According to HSE06 (relaxed in HSE06), O at an interstitial site in amorphous In-Ga-Zn oxide (In:Ga:Zn = 4:2:3 at. ratio) (remark: a learned potential made the glass; not checked against measurements, and a related check on crystals missed) has a standard deviation over sites of the effective correlation energy U of 0.48 eV.